We ran PBEsol on CuMg$_2$As$_2$ (P3m1) and found that its formation energy per atom is -0.33 eV per atom.

When cubic perovskite MgCsF$_3$ is calculated with r2SCAN, the formation energy per atom is -3.46 eV per atom.

When Al$_2$BeS$_4$ (I$\bar{4}$) is calculated with r2SCAN, the formation energy per atom is -1.24 eV per atom.

When Zn$_3$CuLuTe$_5$ (P3m1) is calculated with r2SCAN, the formation energy per atom is -0.72 eV per atom.